| Compound | Case | Theory | Remark | Result |
|---|---|---|---|---|
| amorphous Al2O3 with a surface F coverage of 7.2 nm⁻² | etch step HF(g) → F (on 1 Al) + H (on 1 O) (HF splitting its H-F bond, starting over Al and O), A_cell = 1.11 nm² | HSE06-D3(BJ)//r²SCAN+rVV10 | one patch of a glass that a learned potential made; the surface is metastable, as it has a lower form | calculated electronic gap of the starting thin slab model, counting surface states 5.53 eV; pre-reaction highest occupied energy level of the slab with respect to vacuum -9.28 eV; pre-reaction lowest unoccupied energy level of the slab with respect to vacuum -3.74 eV; calculated thin-slab bandgap (transition state, surface states included) 5.56 eV |
| H interstitial defect in amorphous InGaZnO4, cooling rate = 270 K/ps | mean across sites | HSE06 (relaxed in HSE06) | a learned potential made the glass; probably too shallow; leaves out levels buried in the valence band, so may be too shallow | occupied Kohn-Sham level of H relative to the CBM, charge state -1 -2.06 eV |
| Co impurity in a Σ7 [-111](321) symmetric tilt boundary of BCC W | sitting substitutionally on W positions, solute excess counted as 5.32 solute atoms per nm² | PBEsol + Landauer transport | the same calculation in r2SCAN missed its lab check on pure metals' clean boundaries; the solute changed the boundary's structure; what a magnetic solute adds depends strongly on the functional; the functionals differ on the solute's moment; may not be converged; its magnetic state is unsure | specific resistance of the spin-up channel 2.96 fΩ m²; spin-down channel area-specific resistance 2.96 fΩ m² |
| decomposition of adsorbed CH2CH to adsorbed CH2 and adsorbed CH on the Mo(110) surface | - | optB88-vdW//rev-vdW-DF2 | the same calculation in rev-vdW-DF2 missed its lab check; the barrier may be far too high, as the path may not begin at the reactant's lowest pose; only an estimate, as no saddle converged | energy barrier for the surface reaction from the adsorbed initial state 0.96 eV |
| gaseous SnH(OH)3 | name: hydridotrihydroxotin | binary-encounter-Bethe (BEB) theory on Hartree-Fock orbitals with an ωB97M-V threshold | not checked against measurements | Maxwellian EII rate coefficient at kT_e = 2 eV 7.7e-17 m³/s; Maxwellian EII rate coefficient at kT_e = 3 eV 8.9e-16 m³/s; Maxwellian EII rate coefficient at kT_e = 5 eV 7.6e-15 m³/s; Maxwellian EII rate coefficient at kT_e = 10 eV 4.9e-14 m³/s |
| amorphous phase of HfSiO4 | reaction Hf-O + H2O → Hf-OH + H-O of one molecule with one Hf-O bond, r(Hf–O) = 2.01 Å, θ(Hf–O–Si) = 103°, one bond selected for low ETS, attacked Hf CN = 6 (O), leaving O CN = 1 (Si) + 1 (Hf) | r²SCAN+rVV10 | this method missed its lab check on reaction energies; a learned potential made the glass; other bonds change too; the search is unsure in glasses with a metal; the attacked bond doesn't fully break | ΔG_rxn (25 °C, each gas at 1 bar) -0.94 eV; ΔG_rxn (400 °C, each gas at 1 bar) -0.34 eV; ΔG_rxn (900 °C, each gas at 1 bar) 0.42 eV |
| amorphous In-Zn-O with In:Zn = 1:3 | O atom (bonded to 4 Zn at 1.93 to 2.03 Å), pristine structure from quench run 3 | LAK on r²SCAN geometries | such values missed their lab check; a learned potential made the glass | ¹⁷O quadrupolar coupling constant C_Q 2.66 MHz |
| CH2/Al3Sc(111) with mixed Al/Sc termination | - | optB88-vdW//rev-vdW-DF2 | the same calculation in rev-vdW-DF2 missed its lab check | energy of formation from CH4(g) and H2(g) 0.36 eV |
| Hf(OtBu)4 adsorbed on hydroxylated monoclinic ZrO2(-111), with 4.5 bridging OH per nm² | molecular adsorption, coverage 0.56 nm⁻² | RPBE-D3//r²SCAN+rVV10 | not checked against measurements; a bond of the surface opens | electronic adsorption energy ΔE_ads, exothermic negative -2.05 eV |
| amorphous In-Ga-O with In:Ga = 3:1 | O atom (bonded to 4 In; 3.35 Å from the defect) at an O vacancy (charge +2; the missing O was bonded to 3 In and 1 Ga; nearest metals In at 2.2 Å, Ga at 2.3 Å, In at 2.3 Å, In at 2.8 Å and Ga at 3.1 Å) | r²SCAN | not checked against measurements; a learned potential made the glass; without the cell's charged background, about 0.2 eV higher per unit of positive charge; with the core hole its sign may differ | O 1s binding energy shift in the initial-state approximation, relative to the O mean in the pristine film 0.10 eV; O 1s binding energy shift in the initial-state approximation, relative to the same atom without the defect 0.00 eV |
| monoclinic (P21/c) HfO2 with Zr on 75% of the cation sites, with the dopants filling adjacent cation planes in turn, normal to the polar phase's c axis | stress-free, Zr24Hf8O64 cell | HSE | not checked against measurements | average high-frequency dielectric constant ε∞ 4.45 |
| In2O3 (Ia-3) with Nb on 6.25% of the In sites (1.9×10²¹ cm⁻³) | periodic array of neutral dopants, site beside 6 O, at the undoped r2SCAN lattice, site symmetry 2, no spin-orbit coupling | HSE06 on r²SCAN geometries | not checked against measurements; another form is close in energy, and other methods may prefer it | Fermi level position above the conduction band edge of the undoped host in the rigid-band approximation (RBA) at the same electron count 1.708 eV; Fermi-level DOS of the undoped crystal in the rigid-band approximation (RBA) at the same electron density n 2.3e+21 per eV per cm³ |